| compound | symmetry | case | theory | average lattice thermal conductivity at 300 K from the Boltzmann transport equation with a machine-learned potential [W/mK] | phonon thermal conductivity in the direction of highest conductivity at 300 K from Boltzmann transport calculations with an ML potential [W/mK] | phonon thermal conductivity κph in the direction where it is lowest, from the Boltzmann equation with an ML potential at 300 K [W/mK] | ratio of maximum to minimum directional lattice thermal conductivity at 300 K from the Boltzmann transport equation with a machine learning interatomic potential | isotopically pure mean κL at 300 K (MLIP, BTE) [W/mK] | average phonon linewidth as a percentage of frequency at 300 K from a BTE calculation with a machine learning potential (MLP) [%] |
|---|---|---|---|---|---|---|---|---|---|
| PbSn2TeSe2 | Pnma, No. 62 | temperature: 300 | Boltzmann equation in PET-MAD, on a structure that the potential relaxed and DFT didn't | 0.92 | 1.58 | 0.37 | 4.25 | 0.92 | 3.39 |
| LaLuB2O6 | P-1 | temperature: 300 | Boltzmann equation in PET-MAD, on a structure that the potential relaxed and DFT didn't | 0.91 | 1.03 | 0.75 | 1.38 | 0.92 | 6.88 |
| lead tin tantalum oxide Pb4Sn2Ta2O13 | Cm, No. 8 | temperature: 300 | Boltzmann equation in PET-MAD, on a structure that the potential relaxed and DFT didn't | 1.35 | 1.59 | 1.23 | 1.30 | 1.35 | 4.30 |
| lithium tantalum niobium oxide Li2TaNbO4 | P-6m2, No. 187 | temperature: 300 | Boltzmann equation in PET-MAD, on a structure that the potential relaxed and DFT didn't | 14.86 | 20.09 | 4.40 | 4.56 | 14.92 | 2.30 |
| Zn4PTe2I | I-42m, No. 121 | temperature: 300 | Boltzmann equation in PET-MAD, on a structure that the potential relaxed and DFT didn't | 2.97 | 3.22 | 2.84 | 1.13 | 3.01 | 2.27 |
| AgP4N7 | C2/c, No. 15 | temperature: 300 | Boltzmann equation in PET-MAD, on a structure that the potential relaxed and DFT didn't | 7.63 | 13.15 | 4.10 | 3.20 | 7.66 | 1.20 |
| Cs-Cd-Bi compound Cs4CdBi2 | R-3m, No. 166 | temperature: 300 | Boltzmann equation in PET-MAD, on a structure that the potential relaxed and DFT didn't | 0.25 | 0.26 | 0.22 | 1.17 | 0.25 | 7.01 |
| yttrium borate (YBO3) | R-3c, No. 167 | temperature: 300 | Boltzmann equation in PET-MAD, on a structure that the potential relaxed and DFT didn't | 6.90 | 7.31 | 6.70 | 1.09 | 6.99 | 1.89 |
| hafnium niobium oxide HfNb3O6 | R-3, No. 148 | temperature: 300, grain: 50 | Boltzmann equation in PET-MAD, on a structure that the potential relaxed and DFT didn't | 8.06 | 9.58 | 7.30 | 1.31 | 8.07 | 1.33 |
| Be4PoTe3 | R3m, No. 160 | temperature: 300 | Boltzmann equation in PET-MAD, on a structure that the potential relaxed and DFT didn't | 36.29 | 43.60 | 21.68 | 2.01 | 46.94 | 0.38 |
| sodium calcium gallium phosphide NaCaGa3P4 | Pmm2, No. 25 | temperature: 300 | Boltzmann equation in PET-MAD, on a structure that the potential relaxed and DFT didn't | 7.39 | 9.25 | 4.51 | 2.05 | 7.47 | 1.18 |
| IrSbTe | P213, No. 198 | temperature: 300, grain: 50 | Boltzmann equation in PET-MAD, on a structure that the potential relaxed and DFT didn't | 17.04 | 17.04 | 17.04 | 1.00 | 17.54 | 0.23 |